When Mn3Ge (D0_22, I4/mmm) is measured, the saturation moment per atom is 0.23 μB (298 K, composition Mn3.4Ge). When D03 Mn3Ge is calculated with PBE (remark: doubtful), the total magnetic moment per atom is 0.26 μB per atom.
When rhombohedral Bi2LaFeO6 in R3, #146 is calculated with WC, the total magnetic moment per atom is 0.50 μB per atom.
We ran PBEsol on VO2(B) in C2/m and found that its total magnetic moment per atom is 0.33 μB per atom.
We ran PBE on a (11-20)-oriented rhombohedral CoPd surface in R-3m, #166 (6.7 Å thick) and found that its total magnetic moment per atom is 1.15 μB per atom.
When a (100)-oriented monoclinic Fe2Ni3 surface in C2/m, #12 (10.7 Å thick) is calculated with PBEsol, the total magnetic moment per atom is 1.48 μB per atom.
We ran LDA on CdNiCl4 in C2/m and found that its total magnetic moment per atom is 0.33 μB per atom.
When the (111) surface of VPt3 in Pm-3m (9.0 Å film) is calculated with LDA (VWN), the total magnetic moment per atom is 0.21 μB per atom.
When a (010)-oriented orthorhombic Zr2VCoH6 surface in Amm2, #38 (3.6 Å thick) is calculated with PBE, the total magnetic moment per atom is 0.18 μB per atom.
When a (110)-oriented orthorhombic FePtNi2 surface in Pmmm, #47 (8.4 Å thick) is calculated with PBEsol, the total magnetic moment per atom is 1.15 μB per atom.
We ran PBEsol on a (100)-oriented orthorhombic FeCoPt surface in Imm2, #44 (5.3 Å thick) and found that its total magnetic moment per atom is 1.73 μB per atom.
We ran PBE on orthorhombic Fe3NiB2 in Fmm2, #42 and found that its total magnetic moment per atom is 0.99 μB per atom.
Experiment gives FeSi0.5Ge0.5 (alloy, P213) a saturation moment per atom of 0.1 μB (polycrystal, spontaneous moment). We ran PBE on Fe2GeSi in P21 and found that its total magnetic moment per atom is 0.50 μB per atom.
We ran PBEsol on the (100) surface of YMn2GeC in Cmcm (7.4 Å film) and found that its total magnetic moment per atom is 0.63 μB per atom.
We ran LDA on a sheet of monoclinic VCrP2Se8 in C2, #5 (1L) and found that its total magnetic moment per atom is 0.40 μB per atom.
We ran LDA+U on Ca2TiMnO6 in P4/mmm and found that its total magnetic moment per atom is 0.30 μB per atom.
When a (100)-oriented monoclinic RuCoGeSi surface in P21, #4 (9.3 Å thick) is calculated with r2SCAN, the total magnetic moment per atom is 0.16 μB per atom.
We ran PBE on tetragonal Fe2Co3 in I4/mmm, #139 and found that its total magnetic moment per atom is 2.10 μB per atom.
When HfVSe4 in C2/m is calculated with PBEsol, the total magnetic moment per atom is 0.19 μB per atom.
When a (110) film of CoSi2 (thickness ~10 Å, Ni replacing the outermost Co atoms) is calculated with PBEsol, the total magnetic moment per atom is 0.04 μB per atom.
We ran r2SCAN on tetragonal VNbO4 in I41md, #109 and found that its total magnetic moment per atom is 0.33 μB per atom.
We ran HSE03 on orthorhombic Mn2ZnS3 in Immm, #71 (remark: not the ground state) and found that its total magnetic moment per atom is 1.67 μB per atom.
When a (11-20)-oriented rhombohedral ordered FeNiAs0.5P0.5 surface in R-3m, #166 (7.4 Å thick) is calculated with PW91, the total magnetic moment per atom is 0.48 μB per atom.
We ran PBEsol on cubic MnZn in Pm-3m, #221 and found that its total magnetic moment per atom is 1.39 μB per atom.
When a (110)-oriented tetragonal MnNiO2 surface in P4/mmm, #123 (6.5 Å thick) is calculated with LDA (remark: not the ground state; doubtful), the total magnetic moment per atom is 1.48 μB per atom.
When a (001) film of MgO (thickness ~8 Å, Ni replacing the outermost Mg atoms) is calculated with PBEsol, the total magnetic moment per atom is 0.43 μB per atom.
When orthorhombic Fe2PtPd in Pmmm, #47 is calculated with PBE, the total magnetic moment per atom is 1.64 μB per atom.
We ran PBEsol on a (100)-oriented monoclinic PtNi4 surface in C2/m, #12 (3.6 Å thick) and found that its total magnetic moment per atom is 0.64 μB per atom.
We ran PBEsol on a (100)-oriented tetragonal CuMnAs surface in P4/nmm, #129 (8.9 Å thick) (remark: not the ground state) and found that its total magnetic moment per atom is 1.05 μB per atom.
We ran AM05 on tetragonal FeCo3PdNi3 in P4mm, #99 and found that its total magnetic moment per atom is 1.28 μB per atom.
We ran PBE on a (001) film of ScSb (thickness ~12 Å, Gd replacing the outermost Sc atoms) and found that its total magnetic moment per atom is 1.74 μB per atom.
When a (001)-oriented orthorhombic CoRu surface in Cmcm, #63 (11.7 Å thick) is calculated with r²SCAN+rVV10, the total magnetic moment per atom is 0.84 μB per atom.
When monoclinic RuCo2 in C2/m, #12 is calculated with LDA, the total magnetic moment per atom is 0.82 μB per atom.